Computed values

As2Sb2Se3Te3 [Pm, no. 6]
functional: hybrid DFT (HSE06)
theoretical band-gap energy: 0.0 eV

LuCuCoP2 [I-4m2]
functional: PBEsol+SOC
mean density of states in a window of roughly ±0.2 eV centred on E_F: 0.298 states/eV per atom

In2B3N5 [I-4m2, no. 119]
functional: B3LYP
theoretical band-gap energy: 2.1 eV

C4H6AuF6N2P [Pa-3, no. 205], +2% uniaxial deformation along [110]
functional: optB88-vdW
remark: doubtful: the cells may differ in a second way, such as a distortion that only some of them made, so their differences needn't come from the stated change
theoretical band-gap energy: 4.6 eV